{"formula": "a-InGaZnO4 (cooling rate 270 K/ps)", "case": "O atom (bonded to 1 In, 2 Ga and 1 Zn; to 1 In and 2 Ga without the defect; 3.67 Å from the defect) at an O vacancy holding one H (charge -1; as H on metal; the missing O was bonded to 1 In, 1 Ga and 2 Zn; nearest metals Ga at 1.9 Å, Zn at 2.1 Å, In at 2.3 Å, Ga at 2.4 Å and Zn at 2.5 Å)", "xc": "r²SCAN", "remark": "such values missed their lab check; a learned potential made the glass; metals trap two of the electrons, and in HSE06 such forms are almost never as stable as charge +1", "C_Q(¹⁷O) [MHz]": 2.14, "quadrupolar asymmetry parameter ηQ": 0.88}
{"formula": "wurtzite GaN alloyed with Ca and Sn at 12.5% and 12.5% of the cation sites, respectively", "case": "unstressed, disorder represented by a single Ga36Ca6Sn6N48 quasirandom cell", "xc": "HSE", "remark": "not checked against measurements", "open-circuit longitudinal sound velocity along the c axis [km/s]": 7.17}
{"formula": "amorphous ternary oxide containing indium and zinc in a mole ratio of 5 to 1", "case": "hydroxyl's H at interstitial H (charge +1)", "xc": "HSE06 on r2SCAN geometries", "remark": "such values missed their lab check, which had only other elements; a learned potential made the glass", "²H C_Q magnitude (mean of 8 sites) [MHz]": 0.227, "min abs(C_Q) for ²H over 8 sites [MHz]": 0.176, "largest absolute ²H quadrupole coupling constant C_Q among 8 sites [MHz]": 0.309, "1σ dispersion in the magnitude of C_Q (e²qQ/h) for ²H over 8 sites [MHz]": 0.046}
{"formula": "hydroxylated (101) face of α-cristobalite SiO2 with 4.9 OH nm⁻² present as single silanols", "case": "band of the antisymmetric C-H stretch of CH3 bonded to N (the 2nd highest in wavenumber of 3 such; 4 modes per cell) at the reacting site after the step O-H* + Hf(NEtMe)4 → O-Hf(NEtMe)3* + HNEtMe, cell area 1.6 nm²", "xc": "r2SCAN+rVV10", "remark": "such values missed their lab check in r2SCAN+rVV10; the product may have lower forms", "intensity-weighted ⟨ν̃_harm⟩ [cm^-1]": 3035, "Morse-corrected vibrational frequency [cm^-1]": 2902, "harmonic frequency with H replaced by D [cm^-1]": 2246}
{"formula": "beta-Ga2O3", "case": "bismuth-for-gallium substitution (BiGa), charge +2, on the Ga site with 6 O at 1.94 to 2.07 Å, atom: O with 3 Ga at 1.92 to 2.16 Å and 1 Bi at 2.14 Å, 2.1 Å from the defect", "xc": "r2SCAN ΔSCF", "remark": "such values missed their lab check", "O 1s XPS chemical shift vs. the equivalent site in the defect-free crystal [eV]": 1.15, "O 1s binding energy minus its site-averaged value in the defect-free lattice [eV]": 1.25, "initial-state contribution to the O 1s core-level shift relative to the same site in the perfect crystal [eV]": 1.52, "core-hole screening component of the oxygen 1s XPS chemical shift vs. the same crystallographic site in the defect-free crystal [eV]": -0.37}
{"formula": "Ir(111) with one fcc-bound O atom per four top-layer Ir atoms (2×2 periodicity)", "case": "C atom (bonded to 3 H and C) of intact adsorbed BuSH, adsorbate coverage of 0.98 per nm²", "xc": "PBEsol ΔSCF on r2SCAN+rVV10 geometries", "remark": "its lab check passed, but had no case like this", "binding energy of the C 1s photoemission line (zero at the Fermi level, calibrated using one measured line) [eV]": 284.08}
{"formula": "gas-phase reaction GeMe3(NSi2H6) → GeMe3 + NSi2H6", "case": "NSi2H6: disilylamido", "xc": "a collision-limit estimate on CCSD(T)//PBE0-D3(BJ)", "remark": "not checked against measurements", "upper limit of log10 k∞ (k∞ in s⁻¹) at 200 °C": -26.1, "upper limit of log10 k∞ (k∞ in s⁻¹) at 300 °C": -18.2, "upper limit of log10 k∞ (k∞ in s⁻¹) at 400 °C": -12.6}
{"formula": "freestanding (001)-oriented Hf0.5Zr0.5O2 thin film 6 cation layers thick, cut from the ferroelectric orthorhombic Pca2_1 phase", "case": "polar along c, alternating Hf/Zr cation planes, 26 Å² surface cell with 2 HF added per face, faces named after the polarization direction as cut", "xc": "r2SCAN+rVV10", "remark": "not checked against measurements; the film left that phase as it relaxed, and what it became depends on the search", "cation Bader charge averaged over cation layer 1 (layer 1 at the positive polar face) [e]": 2.72, "cation Bader charge averaged over cation layer 2 (layer 1 at the positive polar face) [e]": 2.66, "cation Bader charge averaged over cation layer 3 (layer 1 at the positive polar face) [e]": 2.66, "cation Bader charge averaged over cation layer 4 (layer 1 at the positive polar face) [e]": 2.66, "cation Bader charge averaged over cation layer 5 (layer 1 at the positive polar face) [e]": 2.66, "cation Bader charge averaged over cation layer 6 (layer 1 at the positive polar face) [e]": 2.72}
{"formula": "non-crystalline In–Ga–Zn oxide with [In]:[Ga]:[Zn] = 1:2:1", "case": "Ga atom (bonded to 4 O at 1.82 to 1.87 Å), defect-free, melt-quenched sample 2", "xc": "LAK on r2SCAN geometries", "remark": "such values missed their lab check; a learned potential made the glass", "⁷¹Ga quadrupole coupling constant (C_Q) [MHz]": -13.0}
{"formula": "aqueous cleavage of the Si-O bond of Si((CH2)3NH2)(OH)2-OSiH3 (a cluster model of a low-k film or a silane's monolayer) by HF", "case": "3 added explicit waters, c(etchant) = 1 mol/L, along the associative path", "xc": "ωB97M-V/SMD//B3LYP-D4", "remark": "this method missed its lab check", "G(reactant complex) − G(separated reactants) at 25 °C [kJ/mol]": -26.0, "Gibbs free energy change at 25 °C from the separated reactants to transition state 1 (Si-F bond-forming step) [kJ/mol]": 14.3, "Gibbs free energy of the intermediate (adduct) relative to the separated reactants at 25 °C [kJ/mol]": 8.1, "Gibbs energy at 25 °C of the second transition state, where the silicon–oxygen bond breaks, referenced to infinitely separated reactants [kJ/mol]": 27.8, "relative Gibbs energy of the post-reaction complex (25 °C, separated reactants as zero) [kJ/mol]": 0.9}
{"formula": "the reaction Al(Me-amd)Cl* → AlCl* + Me-amd* on Al-terminated RuAl(100)", "case": "Me-amd: N,N'-dimethylacetamidinate", "xc": "rev-vdW-DF2", "remark": "this method puts whole depositions too far uphill", "reaction energy relative to isolated adsorbed species, without coadsorbate interactions [eV]": 0.17}
{"formula": "4H-SiC", "case": "complex formed by nitrogen at an interstitial site and a chlorine-for-carbon substitution (N_i–Cl_C), 4H polytype, charge 0, Cs symmetry, atom: the defect's N, with 3 Si as neighbours", "xc": "r²SCAN", "maximum eigenvalue of the atom's 3×3 on-site Hessian block (all other atoms frozen) [eV/Å²]": 55.8, "on-site IFC (intermediate axis, other atoms fixed) [eV/Å²]": 24.8, "smallest eigenvalue of the on-site force-constant matrix with all other atoms held fixed [eV/Å²]": 12.0}
{"formula": "non-crystalline In–Ga–Zn oxide with [In]:[Ga]:[Zn] = 10:1:1", "case": "O atom (of a hydroxyl; neighbours In at 2.13 Å (which has 6 O), In at 2.25 Å (6 O), In at 2.34 Å (6 O); H at 1.008 Å; 1.01 Å from the defect) at interstitial H (charge +1; as a hydroxyl; nearest metals Zn at 2.2 Å, In at 2.6 Å, In at 2.7 Å, In at 2.8 Å and In at 2.9 Å)", "xc": "r2SCAN with a full core hole", "remark": "such values missed their lab check; a learned potential made the glass", "shift in the O K-edge absorption threshold with respect to the same atom without the defect [eV]": 1.90, "centre-of-gravity shift of the O K-edge absorption spectrum with respect to the same atom in the defect-free cell [eV]": 1.30}
{"formula": "Si4O5N2 on a Si(001) substrate", "case": "Si dangling bond (backed by three Si, a centre of the Pb family) with added OH near the interface, at a depth of 0.9 Å in the Si from interface 1", "xc": "HSE", "remark": "one site in one model; shallow levels aren't counted; a lower structure may be missing", "defect charge stable across the Si bandgap [e]": 0.00}
{"formula": "freestanding (-111)-oriented monoclinic HfO2 (P21/c) thin film with a thickness of 6 cation layers", "case": "bare, doped with 1 Si for Hf per 44 Å² cell, dopants in the middle layers", "xc": "r2SCAN on r2SCAN+rVV10 geometries", "remark": "not checked against measurements", "Si incorporation energy with uptake of α-cristobalite SiO2 and release of monoclinic HfO2 [eV per Si]": 2.258, "abs. change in face-to-face E_vac offset (doped vs. undoped) [eV]": 0.08}
{"formula": "freestanding (010)-oriented ZrO2 thin film 6 cation layers thick, cut from the ferroelectric orthorhombic Pca2_1 phase", "case": "P ∥ c, 2 HCl(ads) per face, 27 Å² cell", "xc": "one-shot HSE06 on r2SCAN+rVV10 orbitals and geometries", "remark": "not checked against measurements", "surface formation energy (mean of both faces, relative to the crystal and free HCl at 0 K) [J m⁻²]": -0.19, "E − E_ref (ref.: bulk monoclinic P21/c with isolated HCl at 0 K) [meV per cation]": 9.8, "total energy of the corresponding bulk phase relative to the bulk m-phase (P21/c) [meV per cation]": 62.4, "adsorption energy per HCl relative to the bare film (negative if favorable) [eV]": -1.621}